Q: What does DFT (r2SCAN) give for YMnRh2 (space group Fm-3m)?
A: The ε1 at 633 nm is -4.0 and the imaginary part of the relative permittivity at 633 nm is 19.